Calculated properties

Compound	Symmetry	System	Method	Remark	Result
(0001)-oriented 4H-SiC with a single OH attached to every outermost silicon atom	-	intact adsorbed HfF4, coverage 1.02 per nm²	r2SCAN on r2SCAN+rVV10 geometries	an idealized termination	shift of the vacuum level by the adsorbate (relative to the adsorbate-free surface) 1.67 eV
BN	F-43m	interstitial B, charge +3, atom: N with 5 B at 1.52 to 1.72 Å, 1.5 Å from the defect	PBEsol ΔSCF on r2SCAN geometries	such values missed their lab check	core-level N 1s binding-energy shift (relative to the perfect crystal) 3.20 eV
aqueous cleavage of the Si-O bond of SiF2-O in the ring SiF2O(SiH2O)3 (a cluster model of SiO2) by OH⁻	-	3 further explicit waters, etchant at 1 mol/L, associative path	LC-ωPBE-D3(BJ)/SMD//B3LYP-D4	this method missed its lab check	Gibbs energy of the reactant complex relative to the separated reactants (25 °C) 32.8 kJ/mol; Gibbs energy of the first transition state relative to the separated reactants (Si-O forms and H transfer, 25 °C) 42.1 kJ/mol; Gibbs energy of the intermediate relative to the separated reactants (adduct, 25 °C) -55.9 kJ/mol; Gibbs energy of the second transition state relative to the separated reactants (Si-O breaks, 25 °C) 11.8 kJ/mol; Gibbs energy of the product complex relative to the separated reactants (25 °C) -47.0 kJ/mol
cassiterite (tin dioxide)	-	point defect H_O, charge +1, no free-carrier scattering, 1e20 defects/cm³, averaged over directions	HSE06 (partly with r2SCAN force constants) + T-matrix and Boltzmann transport	the same calculation in r2SCAN missed its lab check on dopants that give free carriers; the defect's scattering is probably a little low	reduction of the lattice thermal conductivity at 300 K 35 %; added thermal resistivity at 300 K 11 m K/kW
substitutional In atom in the top layer of Rh(110)	-	-	rev-vdW-DF2	this method missed its lab check on pure metals	substitution energy (In taken from gaseous InH3 minus 3/2 H2, Rh returned to solid Rh) -4.06 eV; segregation energy (from the like site 5.2 Å deep, negative if this site is favored) -1.79 eV
bare, unpassivated (10-10) AlN	-	surface Al atom (bonded to 3 N, and to C of the adsorbate; 0.1 Å above the adsorbate-free surface's top heavy atom; one of 2 alike) beside reacted GaMe3 (split into CH3Ga (on Al and N) and 2 × CH3 (on Al)), coverage 1.08 per nm²	HSE06 ΔSCF on r2SCAN+rVV10 geometries	its lab check passed, but had no case like this; other products may be lower	core-level Al 2p3/2 binding-energy shift (relative to the substrate's own line) -0.02 eV
H2 adsorbed on Mo(110) with an H precoverage of 8.0 nm⁻²	-	1.12 nm² cell	r2SCAN+rVV10//rev-vdW-DF2	the same calculation in rev-vdW-DF2 missed its lab check on clean surfaces; it may split as it lands	adsorption energy (negative if bound) -0.42 eV; change in adsorption energy from the clean surface (positive if weaker) 0.08 eV
Li and Ti co-doped wurtzite AlN (4.17% and 8.33% of cation sites, respectively)	-	stress-free, one quasi-random Al42Ti4Li2N48 cell	r2SCAN+rVV10	-	mean Bader charge of Al 2.50 e; mean Bader charge of Ti 2.05 e; mean Bader charge of Li 0.87 e; mean Bader charge of N -2.39 e
H-passivated Si(100)-2×1 with each dimer atom bonded to one H	-	reaction Si-H* + MoCp2H2 → Si-MoH2(C5H5)* + CpH (MoCp2H2 = bis(cyclopentadienyl)dihydridomolybdenum), 1.18 nm² cell	optB88-vdW//r2SCAN+rVV10	r2SCAN+rVV10 missed its lab check on barriers; a higher saddle may lie on the way; a lower path may exist	activation barrier (from the adsorbed state) 1.49 eV; transition-state energy (relative to the separated reactants) 0.84 eV
cubic iridium	Fm-3m	S_Ir at the (111) CTB	DFT-r2SCAN	not checked against measurements; a lower structure may be missing	segregation energy (on the site nearest the fault plane, negative if bound) -0.204 eV
an adlayer of CHC on Si-terminated CoSi2(111)	-	1.12 nm² cell	RPBE//rev-vdW-DF2	not checked against measurements; the surface itself rearranges; at best metastable in rev-vdW-DF2; may be far too high, as forms that rebuild the surface were set aside	mean formation energy per adsorbate (13.5 per nm², against CH4(g) and H2(g)) 4.59 eV
isolated neutral K–Sr diatomic system	-	lowest electronic state found, classical scattering by the repulsive part of the potential, K striking Sr at rest, by laboratory energy	scalar-relativistic r2SCAN	not checked against measurements	nuclear stopping cross section (at 145 eV) 279 eV Å²; nuclear stopping cross section (at 434 eV) 477 eV Å²; nuclear stopping cross section (at 1446 eV) 764 eV Å²; nuclear stopping cross section (at 4339 eV) 1100 eV Å²